Ca2Zn3In in Cm, monoclinic, (010) face, 9.1 Å thin film | r2SCAN meta-GGA | average nearest-neighbor distance 2.768 Å | film thickness (nucleus to nucleus) 7.225 Å | shortest interatomic distance 2.534 Å
YbMgSn in P-62m, hexagonal, (10-10) face, 19.5 Å thin film | HSE06 hybrid DFT | vacuum work function 3.24 eV
BaZnCr2O8 in R-3, rhombohedral, neutral point defect v(O) (2-fold site), 36 atoms/cell | r2SCAN meta-GGA | total magnetization of the cell 2 Bohr magnetons | largest local magnetic moment (spin contribution) 1.483 Bohr magnetons
BaSrTiRuO6 in F-43m, cubic | AM05 | volume per atom 12.2 Å³ per atom
W2S3Se in Cm, monoclinic, free-standing 2D crystal, number of layers: 1 | HSE06@PBE (remark: doubtful) | conduction band minimum below the vacuum level 3.59 eV
CsRbBr2F2 in I4mm, tetragonal, (100) face, 4.2 Å thin film | r2SCAN meta-GGA | valence band maximum below the vacuum level 5.20 eV
BaP3 in C2/m, monoclinic, point defect Sn(P) (3-fold site), 1 out of 24 | MS-B86bl (remark: doubtful: it includes the strain energy of another functional's geometry) | substitutional energy 1.29 eV
BaAg2Bi2 in P4/nmm, (100) surface, 7.4 Å film | r2SCAN meta-GGA | density of electronic states g(E) within roughly 0.2 eV on either side of the Fermi level 0.478 states/eV per atom
Y8C3N in R-3m, neutral Y vacancy (next to 2 C and 1 N), 24-atom cell, from the pure elements | r2SCAN meta-GGA | formation energy 3.26 eV
ZrPdIn2 in Cmcm, orthorhombic, (001) face, 10.4 Å thin film | r2SCAN+SOC | density of electronic states g(E) within roughly 0.2 eV on either side of the Fermi level 0.592 states/eV per atom
Zr6GeSb2 in P-62m, hexagonal, (10-10) face, 19.5 Å thin film | HSE06 hybrid DFT | vacuum work function 3.75 eV
NiNbO4 in C2/m, monoclinic, (001) face, 6.1 Å thin film | SevenNet-0 (machine-learned potential) | surface energy 0.64 J m⁻²